Simulation summary

| crystal | symmetry | functional | bulk elastic modulus [GPa] |
|---|---|---|---|
| tetragonal ReOsAl | I4mm | r2SCAN | 277 |
| Cs2HgSnTe4 | P4/nbm | r²SCAN+rVV10 | 19 |
| Sr2LuS3 | P-3m1 | r2SCAN | 68 |
| rhombohedral Nb<sub>3</sub>V<sub>2</sub>O<sub>6</sub> | R3 | r²SCAN+U | 154 |
| orthorhombic Ba<sub>3</sub>InP<sub>3</sub> | Pnma | r2SCAN | 35 |
| orthorhombic ruthenium(III) iodide (RuI<sub>3</sub>) | Pmmn | r²SCAN+rVV10 | 17 |
| hexagonal Ta<sub>4</sub>C<sub>3</sub> | P6<sub>3</sub>/mmc | PBEsol | 299 |
| orthorhombic Ti<sub>2</sub>MnCo<sub>3</sub>Sb<sub>3</sub> | Imm2 | r2SCAN | 137 |